Simulation summary

GdTaO4(001) (P2/c)/BaTiO3(010) (Amm2)
functional: r²SCAN+rVV10 with HSE06 band edges
remark: 4f levels left out
ΔE_v (GdTaO4 relative to BaTiO3): -0.717 eV
ΔE_c (GdTaO4 relative to BaTiO3): 1.37 eV

Li2Te(111) (Fm-3m)/InP(110) (F-43m)
functional: r²SCAN+rVV10 with HSE06 band edges
ΔE_v (Li2Te relative to InP): -0.425 eV
ΔE_c (Li2Te relative to InP): 1.11 eV

AgBr(110) (Fm-3m)/SnO2(100) (P42/mnm)
functional: r²SCAN+rVV10 with HSE06 band edges
ΔE_v (AgBr relative to SnO2): 2.43 eV
ΔE_c (AgBr relative to SnO2): 1.52 eV

CuGaTe2(110) (I-42d)/BaTiO3(100) (P4mm)
functional: r²SCAN+rVV10 with HSE06 band edges
ΔE_v (CuGaTe2 relative to BaTiO3): 2.58 eV
ΔE_c (CuGaTe2 relative to BaTiO3): 0.494 eV

I-42m Cu2ZnGeSe4(103) on P63/mmc K3P(10-10)
functional: r²SCAN+rVV10 with HSE06 band edges
ΔE_v (Cu2ZnGeSe4 relative to K3P): -0.494 eV
ΔE_c (Cu2ZnGeSe4 relative to K3P): -0.571 eV

Ba2ZnAs2(110) (Ibam)/Ba2PCl(0001) (R-3m)
functional: r²SCAN+rVV10 with HSE06 band edges
ΔE_v (Ba2ZnAs2 relative to Ba2PCl): 1.04 eV
ΔE_c (Ba2ZnAs2 relative to Ba2PCl): 0.340 eV

P-3m1 MgBr2(0001) on P63/mmc InGaO3(0001)
functional: r²SCAN+rVV10 with HSE06 band edges
ΔE_v (MgBr2 relative to InGaO3): -0.0345 eV
ΔE_c (MgBr2 relative to InGaO3): 2.13 eV

F-43m AlAs(110) on C2/m MgV2O6(001)
functional: r²SCAN+rVV10 with HSE06 band edges
ΔE_v (AlAs relative to MgV2O6): 2.92 eV
ΔE_c (AlAs relative to MgV2O6): 0.916 eV

GaS(0001) (P63/mmc)/ZnO(0001)A (P63mc), lattice match 2
functional: r²SCAN+rVV10 with HSE06 band edges
ΔE_v (GaS relative to ZnO): 1.55 eV
ΔE_c (GaS relative to ZnO): 1.31 eV

Pnma Ca2Sn(100) on Fm-3m BaTe(100)
functional: r²SCAN+rVV10 with HSE06 band edges
ΔE_v (Ca2Sn relative to BaTe): 1.51 eV
ΔE_c (Ca2Sn relative to BaTe): -0.159 eV

F-43m SiC(110) on Fddd InOF(101)
functional: r²SCAN+rVV10 with HSE06 band edges
ΔE_v (SiC relative to InOF): 1.35 eV
ΔE_c (SiC relative to InOF): 0.434 eV

SiC(110) (F-43m)/MgTe2O5(001) (Pbcn)
functional: r²SCAN+rVV10 with HSE06 band edges
ΔE_v (SiC relative to MgTe2O5): -0.582 eV
ΔE_c (SiC relative to MgTe2O5): -1.63 eV

I4/mmm Rb2HgO2(001) on P4mm BaTiO3(100)
functional: r²SCAN+rVV10 with HSE06 band edges
ΔE_v (Rb2HgO2 relative to BaTiO3): -0.871 eV
ΔE_c (Rb2HgO2 relative to BaTiO3): -0.762 eV

ZrSiO4(100) (I41/amd)/Ca2GeO4(101) (Pnma)
functional: r²SCAN+rVV10 with HSE06 band edges
ΔE_v (ZrSiO4 relative to Ca2GeO4): -0.165 eV
ΔE_c (ZrSiO4 relative to Ca2GeO4): 0.872 eV

NbRuSb(110) (F-43m)/Si3Ge(112) (P-4m2) [diamond structure (110)]
functional: r²SCAN+rVV10 with HSE06 band edges
ΔE_v (NbRuSb relative to Si3Ge): -0.516 eV
ΔE_c (NbRuSb relative to Si3Ge): -0.347 eV

GeS(100) (Pnma)/BiOF(001) (P4/nmm)
functional: r²SCAN+rVV10 with HSE06 band edges
ΔE_v (GeS relative to BiOF): 2.37 eV
ΔE_c (GeS relative to BiOF): -0.146 eV